First-principles data

formula, case, method, remark, result
aqueous cleavage of the Sn-O bond of Sn(CH3)(OH)2-OSn(OH)2CH3 (a cluster model of a tin-oxo resist) by F⁻, "with 3 extra explicit water molecules and 1 M etchant, route where the new group first attaches to the metal", ωB97M-V/SMD//B3LYP-D4, "this method missed its lab check; includes the metal's uptake of water; the metal may hold too few waters; forms with a further bridge, which can be much lower, were left out", "Gibbs energy of the reactant complex relative to the separated reactants (25 °C) -4.6 kJ/mol; Gibbs energy of the second transition state relative to the separated reactants (Sn-O breaks, 25 °C) -3.9 kJ/mol; Gibbs energy of the product complex relative to the separated reactants (25 °C) -15.7 kJ/mol"
the aqueous cleavage of the Hf-N bond of HfF3-NHHf(OH)3 (a cluster model of the oxidised surface of a nitride of Hf) by HF2⁻, "3 further explicit waters, etchant at 1 mol/L, a path on which the metal first binds the new group", r2SCAN-D4/SMD//B3LYP-D4, "this method missed its lab check; includes the metal's uptake of water; the metal may hold too few waters; forms with a further bridge, which can be much lower, were left out", "Gibbs energy of the reactant complex relative to the separated reactants (25 °C) -169.3 kJ/mol; Gibbs energy of the first transition state relative to the separated reactants (Hf-F forms, 25 °C) -142.2 kJ/mol; Gibbs energy of the first intermediate relative to the separated reactants (with the bond whole and a new group other than water on the metal, 25 °C) -229.7 kJ/mol; Gibbs energy of the second transition state relative to the separated reactants (Hf-F forms and H transfer, 25 °C) -206.9 kJ/mol; Gibbs energy of the second intermediate relative to the separated reactants (with the bond whole and a new group other than water on the metal, 25 °C) -265.5 kJ/mol; Gibbs energy of the third transition state relative to the separated reactants (Hf-N breaks, 25 °C) -201.8 kJ/mol"
the aqueous cleavage of the Ge-O bond of Ge(OH)3-OGe(OH)3 (a cluster model of GeO2) by F⁻, "1 further explicit water, etchant at 1 mol/L, associative path", ωB97M-V/C-PCM//B3LYP-D4, "this method missed its lab check; with so few waters the separated reactants lie too high, so the etchant seems too reactive", "Gibbs energy of the reactant complex relative to the separated reactants (25 °C) -41.0 kJ/mol; Gibbs energy of the first transition state relative to the separated reactants (Ge-F forms, 25 °C) -34.5 kJ/mol; Gibbs energy of the intermediate relative to the separated reactants (adduct, 25 °C) -58.9 kJ/mol; Gibbs energy of the second transition state relative to the separated reactants (Ge-O breaks, 25 °C) 3.7 kJ/mol; Gibbs energy of the product complex relative to the separated reactants (25 °C) -47.2 kJ/mol"
"wet-etch step in which OH⁻, with N(CH3)4⁺ present, breaks the Si-Si bond of SiH-Si at a corner of a ten-atom silicon cluster terminated by H (cluster model of the (111) Si face), in aqueous solution", associative route in 1 M pre-associated etchant with 3 extra explicit solvent waters, LC-ωPBE-D3(BJ)/SMD//B3LYP-D4, this method missed its lab check, "Gibbs energy of the reactant complex relative to the separated reactants (25 °C) 23.3 kJ/mol; Gibbs energy of the first transition state relative to the separated reactants (Si-O forms, 25 °C) 55.7 kJ/mol; Gibbs energy of the first intermediate relative to the separated reactants (adduct, 25 °C) 38.7 kJ/mol; Gibbs energy of the second intermediate relative to the separated reactants (with the bond broken and a new group on the center, 25 °C) 42.2 kJ/mol; Gibbs energy of the third transition state relative to the separated reactants (H transfer, 25 °C) 64.2 kJ/mol; Gibbs energy of the product complex relative to the separated reactants (25 °C) -31.1 kJ/mol"
water-induced Zr–O bond scission in aqueous Zr(OH)3-OZr(OH)3 (a molecular model of ZrO2), "microsolvated with 1 extra H2O, in neat H2O, hydrolysis mechanism", ωB97M-V/SMD//B3LYP-D4, "this method missed its lab check; includes the metal's uptake of water; the metal may hold too few waters; forms with a further bridge, which can be much lower, were left out", "Gibbs energy of the reactant complex relative to the separated reactants (25 °C) -30.7 kJ/mol; Gibbs energy of the transition state relative to the separated reactants (Zr-O breaks, 25 °C) 19.3 kJ/mol; Gibbs energy of the product complex relative to the separated reactants (25 °C) 17.6 kJ/mol"
"the aqueous cleavage of the Si-Si bond of Si(OH)2-Si on an edge of a ten-atom cage cut from silicon and capped with H, as on a (100) face (a cluster model of silicon) by water (helped by H3PO4)", "3 further explicit waters, etchant at 1 mol/L, associative path", ωB97M-V/SMD//B3LYP-D4, this method missed its lab check, "Gibbs energy of the reactant complex relative to the separated reactants (25 °C) 19.2 kJ/mol; Gibbs energy of the first transition state relative to the separated reactants (Si-O forms, 25 °C) 68.5 kJ/mol; Gibbs energy of the first intermediate relative to the separated reactants (adduct, 25 °C) 65.6 kJ/mol; Gibbs energy of the second transition state relative to the separated reactants (Si-Si breaks and H transfer, 25 °C) 86.2 kJ/mol; Gibbs energy of the second intermediate relative to the separated reactants (with the bond broken and a new group on the center, 25 °C) 73.3 kJ/mol; Gibbs energy of the third transition state relative to the separated reactants (H transfer, 25 °C) 76.3 kJ/mol"
HF-mediated Ge–Si bond scission in the SiGe model cluster Ge(SiH3)(OH)2-SiH3 in water, "4 more waters included explicitly, 1 mol dm⁻³ etchant, proceeds directly with no adduct", ωB97M-V/SMD//B3LYP-D4, this method missed its lab check, "Gibbs energy of the reactant complex relative to the separated reactants (25 °C) 18.5 kJ/mol; Gibbs energy of the first transition state relative to the separated reactants (Ge-F forms and Ge-Si breaks, 25 °C) 146.4 kJ/mol; Gibbs energy of the intermediate relative to the separated reactants (with the bond broken and a new group on the center, 25 °C) 144.8 kJ/mol; Gibbs energy of the second transition state relative to the separated reactants (2 H transfers, 25 °C) 147.1 kJ/mol; Gibbs energy of the product complex relative to the separated reactants (25 °C) -21.0 kJ/mol"
HBr-mediated Mo–O bond scission in the MoO3 model cluster MoO2(OH)-OMoO2OH in water, "pathway with the new ligand coordinating to the metal first, 3 additional explicit waters, preformed etchant complex at 1 mol/L", LC-ωPBE-D3(BJ)/SMD//B3LYP-D4, "this method missed its lab check; includes the metal's uptake of water; the metal may hold too few waters; forms with a further bridge, which can be much lower, were left out", "Gibbs energy of the reactant complex relative to the separated reactants (25 °C) -8.3 kJ/mol; Gibbs energy of the intermediate relative to the separated reactants (with the bond whole and a new group other than water on the metal, 25 °C) -4.5 kJ/mol; Gibbs energy of the product complex relative to the separated reactants (25 °C) 26.1 kJ/mol"
the aqueous oxidation of the Si-Ge bond of Si(OH)2F-GeH3 (a cluster model of SiGe) by HO2⁻, "3 further explicit waters, etchant at 1 mol/L, multistep oxidation", ωB97M-V/C-PCM//B3LYP-D4, this method missed its lab check, "Gibbs energy of the reactant complex relative to the separated reactants (25 °C) -28.8 kJ/mol; Gibbs energy of the intermediate relative to the separated reactants (adduct, 25 °C) -39.1 kJ/mol; Gibbs energy of the second transition state relative to the separated reactants (Ge-O forms, Si-Ge breaks and O-O breaks, 25 °C) -5.0 kJ/mol; Gibbs energy of the product complex relative to the separated reactants (25 °C) -485.1 kJ/mol"
"Si-N scission by HF with H3PO4 (aqueous, SiCN modeled as the cluster Si(CH3)(NH2)2-NHSiH3)", associative route in 1 M pre-associated etchant with 3 extra explicit solvent waters, LC-ωPBE-D3(BJ)/SMD//B3LYP-D4, this method missed its lab check, "Gibbs energy of the reactant complex relative to the separated reactants (25 °C) -25.9 kJ/mol; Gibbs energy of the first transition state relative to the separated reactants (Si-F forms, 25 °C) -14.6 kJ/mol; Gibbs energy of the first intermediate relative to the separated reactants (adduct, 25 °C) -71.7 kJ/mol; Gibbs energy of the second intermediate relative to the separated reactants (adduct, 25 °C) -40.1 kJ/mol; Gibbs energy of the third transition state relative to the separated reactants (Si-O forms and H transfer, 25 °C) -31.1 kJ/mol; Gibbs energy of the third intermediate relative to the separated reactants (adduct, 25 °C) -101.8 kJ/mol"
the aqueous cleavage of the Si-O bond of Si(OH)2F-OSi(OH)3 (a cluster model of SiO2) by acid hydrolysis with H3O⁺, "4 further explicit waters, etchant at 1 mol/L, associative path", ωB97M-V/C-PCM//B3LYP-D4, "this method missed its lab check; probably too high, as the hydronium must stay beside the bond", "Gibbs energy of the reactant complex relative to the separated reactants (25 °C) 16.5 kJ/mol; Gibbs energy of the first transition state relative to the separated reactants (Si-O forms, 25 °C) 49.7 kJ/mol; Gibbs energy of the second intermediate relative to the separated reactants (adduct, 25 °C) 61.1 kJ/mol; Gibbs energy of the third transition state relative to the separated reactants (H transfer, 25 °C) 76.1 kJ/mol; Gibbs energy of the third intermediate relative to the separated reactants (adduct, 25 °C) 69.7 kJ/mol; Gibbs energy of the fourth transition state relative to the separated reactants (Si-O breaks, 25 °C) 69.8 kJ/mol"
Si–H bond cleavage in SiH(OH)2-H by F⁻ in aqueous solution, "3 added explicit waters, c(etchant) = 1 mol/L, along the associative path", ωB97M-V/C-PCM//B3LYP-D4, this method missed its lab check, "Gibbs energy of the reactant complex relative to the separated reactants (25 °C) 10.1 kJ/mol; Gibbs energy of the first transition state relative to the separated reactants (Si-F forms, 25 °C) 39.8 kJ/mol; Gibbs energy of the first intermediate relative to the separated reactants (adduct, 25 °C) 20.6 kJ/mol; Gibbs energy of the second transition state relative to the separated reactants (Si-H breaks, 25 °C) 63.1 kJ/mol; Gibbs energy of the second intermediate relative to the separated reactants (with the bond broken and a new group on the center, 25 °C) 41.7 kJ/mol; Gibbs energy of the product complex relative to the separated reactants (25 °C) -68.4 kJ/mol"
"SiH3-SiH3 + HF reaction in water (Si–Si cleavage, cluster model of Si)", "no extra explicit H2O, [etchant] = 1 M, direct route, no adduct", PBE0-D3(BJ)/SMD//B3LYP-D4, this method missed its lab check, "Gibbs energy of the reactant complex relative to the separated reactants (25 °C) 15.8 kJ/mol; Gibbs energy of the transition state relative to the separated reactants (Si-F forms, Si-Si breaks and H transfer, 25 °C) 184.6 kJ/mol; Gibbs energy of the product complex relative to the separated reactants (25 °C) -71.3 kJ/mol"
the aqueous cleavage of the Si-N bond of SiF3-NHCH3 (a cluster model of SiCN) by water, "3 further explicit waters, in pure water, associative path", ωB97M-V/C-PCM//B3LYP-D4, this method missed its lab check, "Gibbs energy of the reactant complex relative to the separated reactants (25 °C) 28.1 kJ/mol; Gibbs energy of the first intermediate relative to the separated reactants (adduct, 25 °C) 14.5 kJ/mol; Gibbs energy of the second intermediate relative to the separated reactants (adduct, 25 °C) 27.4 kJ/mol; Gibbs energy of the third intermediate relative to the separated reactants (adduct, 25 °C) -54.0 kJ/mol; Gibbs energy of the fourth transition state relative to the separated reactants (Si-N breaks, 25 °C) -7.1 kJ/mol; Gibbs energy of the product complex relative to the separated reactants (25 °C) -94.0 kJ/mol"
aqueous-phase Si-O bond breaking of the silylated oxide or low-k film cluster model Si(CH2CH2CF3)(CH3)2-OSiH3 by HF and H3O⁺ together, "3 extra explicit H2O, [preassociated etchant] = 1 M, direct route, no adduct", LC-ωPBE-D3(BJ)/SMD//B3LYP-D4, this method missed its lab check, "Gibbs energy of the reactant complex relative to the separated reactants (25 °C) 31.0 kJ/mol; Gibbs energy of the transition state relative to the separated reactants (Si-F forms, Si-O breaks and 3 H transfers, 25 °C) 86.2 kJ/mol; Gibbs energy of the product complex relative to the separated reactants (25 °C) 20.9 kJ/mol"
aqueous cleavage of the Sn-O bond of Sn(CH3)(OH)2-OSn(OH)2CH3 (a cluster model of a tin-oxo resist) by acetic acid, "with 3 extra explicit water molecules and 1 M etchant, route where the new group first attaches to the metal", LC-ωPBE-D3(BJ)/SMD//B3LYP-D4, "this method missed its lab check; includes the metal's uptake of water; the metal may hold too few waters; forms with a further bridge, which can be much lower, were left out", "Gibbs energy of the reactant complex relative to the separated reactants (25 °C) -25.8 kJ/mol; Gibbs energy of the intermediate relative to the separated reactants (with the bond whole and a new group other than water on the metal, 25 °C) -39.1 kJ/mol"